Simulation summary

amorphous In-Ga-Zn oxide (In:Ga:Zn = 1:4:1), O atom (bonded to 2 Ga and 1 Zn; 3.82 Å from the defect) at an O vacancy (charge +2; the missing O was bonded to 2 Ga and 1 Zn; nearest metals Ga at 2.1 Å, Ga at 2.4 Å, Ga at 2.8 Å, Ga at 3.0 Å and Zn at 3.2 Å) / r²SCAN (remark: not checked against measurements; a learned potential made the glass; without the cell's charged background, about 0.2 eV higher per unit of positive charge; with the core hole its sign may differ) / initial-state O 1s binding-energy shift (relative to its element's mean in the defect-free film) 0.14 eV / initial-state O 1s binding-energy shift (relative to the same atom without the defect) 0.05 eV